Calculations on the (100) surface plane of BaZnPF [P4/nmm] (slab thickness = 4.2 Å) with PBE yield an IP of 4.07 eV.
With PBEsol+D3, we obtain for a 2D form of BiSbTe3 [R3m] (2-layer slab) (remark: doubtful) an IP of 4.91 eV.
With HSE06@PBE, we obtain for the (001) surface plane of orthorhombic zinc monoantimonide [Pbca] (slab thickness = 8.1 Å) an IP of 4.97 eV.
With PBEsol, we obtain for the (11-20) surface of 2H-ScCuO2 [P63/mmc] (6.4 Å film) an IP of 4.40 eV.
With PBE, we obtain for the (11-20) surface plane of wurtzite zinc(II) selenide (slab thickness = 6.0 Å) an IP of 5.90 eV. Experiment gives ZnSe (F-43m) an ionisation energy of 6.76 eV.
With rev-vdW-DF2, we obtain for a thin film exposing the (0001) face of lanthanum(III) chloride (LaCl3) (thickness ~9 Å, F replacing the outermost Cl atoms) an IP of 6.94 eV.
With PBEsol, we obtain for the (001) surface plane of rutile hafnia (slab thickness = 8.0 Å) an IP of 5.24 eV.
With PBE+D3(BJ), we obtain for the As_Te defect (site 3 of 3) in a sheet of Al2TeSe (doped with 11.1% arsenic) an IP of 5.08 eV.
With PBE, we obtain for the (100) surface plane of body-centered tetragonal zinc(II) oxide (slab thickness = 5.6 Å) an IP of 5.42 eV. Experimentally, ZnO (P63mc) has an ionisation energy of 7.4 eV.
Calculations on a 2D form of InGaSe2 [P3m1] (4-layer slab) with LDA (remark: doubtful) yield an IP of 5.67 eV.
With PBE, we obtain for a neutral Re-on-Li antisite in a sheet of Li2ReCl6 (36-atom cell) an IP of 5.50 eV.
With PBEsol, we obtain for the (010) surface plane of Be2CdZnTe3Se [Cm] (slab thickness = 10.3 Å) an IP of 5.49 eV.
With HSE06@PBE, we obtain for the (111) surface plane of cubic strontium fluoride [Fm-3m] (slab thickness = 6.6 Å) an IP of 9.50 eV. Measurements on SrF2 (Fm-3m) find an ionisation energy of 10.96 eV (printed as work function, counted from valence band top).
Calculations on a 2D form of GeBi2Te4 [R3m] (1L nanosheet) with PBE (remark: doubtful) yield an IP of 5.21 eV.
With HSE06, we obtain for the (11-20) surface of SrMg2N2 [P-3m1] (3.6 Å film) an IP of 3.61 eV.
Calculations on the (100) surface plane of GeSc2Te4 [I-4m2] (slab thickness = 5.9 Å) with HSE03 yield an IP of 5.21 eV.
With PBEsol, we obtain for the (110) surface plane of ZrSSe [Imma] (slab thickness = 10.7 Å) an IP of 5.79 eV.
With PBE, we obtain for the (110) surface plane of SnTiO4 [I41md] (slab thickness = 7.1 Å) an IP of 7.77 eV.
Calculations on a 2D form of Ga2TeSe [P63mc] (1L nanosheet) with HSE06@PBE (remark: doubtful) yield an IP of 5.82 eV.
Calculations on a 2D form of molybdenum disulphide (MoS2) with HSEsol yield an IP of 6.40 eV.
With MS2, we obtain for the (11-20) surface of CdHgSeTe [R3m] (6.7 Å film) an IP of 5.35 eV.
With PBE, we obtain for a 2D form of HAlS2 an IP of 5.44 eV.
With r²SCAN, we obtain for a sheet of Ge3SSeTe (remark: doubtful) an IP of 5.75 eV.
With optB88-vdW, we obtain for a sheet of GaAsP2 [Cm] (1 layer) (remark: doubtful) an IP of 5.64 eV.